With RPBE//rev-vdW-DF2, we obtain for Rh(111) with adsorbed CH3NC(CH3)NCH2 (remark: the same calculation in rev-vdW-DF2 missed its lab check) an adsorption energy (negative values indicate binding) of -1.38 eV and a formation energy relative to CH4(g), NH3(g) and H2(g) of 5.41 eV.
Calculations on EtNH2 adsorbed on bare NiSi(010), in the setting Pnma, whose b is the shortest axis (coverage 0.89 per nm², intact) with r²SCAN+rVV10 (remark: not checked against measurements; the thin slab distorts; the surface is metastable, as it has a lower form) yield an E_ads (negative for stable adsorption) of -1.74 eV.
With optB88-vdW//rev-vdW-DF2, we obtain for CH3* on PhEt-covered Mo(110) (1.7 PhEt nm⁻²) (1.75 nm² cell, PhEt: ethylbenzene) (remark: the same calculation in rev-vdW-DF2 missed its lab check on clean surfaces; the search may have missed a lower arrangement of the layer) an adsorption energy (negative values indicate binding) of -2.51 eV.
Calculations on H2O adsorbed on 4H-SiC(0001), with one OH on each top Si atom (coverage 1.02 per nm², intact) with CCSD(T)-corrected RPA+rSE//r²SCAN+rVV10 (remark: not checked against measurements; an idealized termination) yield an E_ads (negative for stable adsorption) of -0.39 eV.
Calculations on NH2 on am-SiO2 with a surface Si-CH3 concentration of 4.1×10¹⁴ cm⁻² (not dissociated, surface concentration 0.69E14 cm-2) with RPBE-D3//r²SCAN+rVV10 (remark: not checked against measurements; one small patch, and a learned potential made the glass) yield an E_ads (negative for stable adsorption) of -0.35 eV.
With r²SCAN+rVV10, we obtain for octafluorocyclobutane adsorbed on hydroxylated α-Al2O3(0001), with 15.3 bridging OH per nm² (not dissociated, surface concentration 0.73E14 cm-2) (remark: not checked against measurements) an E_ads (negative for stable adsorption) of -0.46 eV.
With rev-vdW-DF2//r²SCAN+rVV10, we obtain for OH adsorbed on bare β-Ga2O3(010) (coverage 0.73 per nm², intact) (remark: not checked against measurements; the gap nearly closes, so it's sensitive to the cell and method; the surface is metastable, as it has a lower form) an E_ads (negative for stable adsorption) of -3.41 eV.
With r²SCAN+rVV10, we obtain for AlMe3 adsorbed on β-Si3N4(0001) with 6.0 OH and 6.0 NH per nm² (not dissociated, surface concentration 0.67E14 cm-2) (remark: not checked against measurements; counts from the monomer, though the vapour can be largely dimers; the surface is metastable, as it has a lower form) an E_ads (negative for stable adsorption) of -1.18 eV.
With r²SCAN+rVV10, we obtain for adsorption structure of H2S on bare, non-hydroxylated m-ZrO2(001) (not dissociated, surface concentration 0.93E14 cm-2) (remark: not checked against measurements; the surface is metastable, as it has a lower form; at best metastable, as a reacted form is lower in r2SCAN+rVV10) an E_ads (negative for stable adsorption) of -0.99 eV.
Calculations on CoCp(CO)2 adsorbed on bare anatase TiO2(101) (not dissociated, surface concentration 0.86E14 cm-2) with ωB97M-V//r²SCAN+rVV10 (remark: not checked against measurements) yield an E_ads (negative for stable adsorption) of -1.00 eV.
Calculations on ZrCl4 on free-standing single-layer h-BN (not dissociated, surface concentration 0.74E14 cm-2) with r²SCAN+rVV10 (remark: not checked against measurements) yield an E_ads (negative for stable adsorption) of -0.41 eV.
With RPA+rSE@PBEsol//r²SCAN+rVV10, we obtain for SiCl4/Si(100)-(2×1)-F (one F bonded to each dimer atom) (not dissociated, surface concentration 0.85E14 cm-2) (remark: not checked against measurements) an E_ads (negative for stable adsorption) of -0.31 eV.
With r²SCAN+rVV10, we obtain for MoF6 adsorbed on bare Pt(111) (coverage 0.94 per nm², intact) (remark: this method missed its lab check) an E_ads (negative for stable adsorption) of -0.64 eV.
With r²SCAN+rVV10, we obtain for SiHMe3 adsorbed on TiN(111), with a full layer of O in the places of the next N, and H on one O in three (not dissociated, surface concentration 1.08E14 cm-2) (remark: not checked against measurements; an idealized termination) an E_ads (negative for stable adsorption) of -0.51 eV.
With RPBE-D3//r²SCAN+rVV10, we obtain for SiMe3Cl adsorbed on a free monolayer of MoS2, with one top S in 16 missing (not dissociated, surface concentration 0.72E14 cm-2) (remark: not checked against measurements) an E_ads (negative for stable adsorption) of -0.49 eV.
With rev-vdW-DF2, we obtain for WF6 adsorbed at the bare (001) face of β-Mo2N (not dissociated, surface concentration 0.69E14 cm-2) (remark: the same calculation in r2SCAN+rVV10 missed its lab check; the surface is metastable, as it has a lower form) an E_ads (negative for stable adsorption) of -2.65 eV.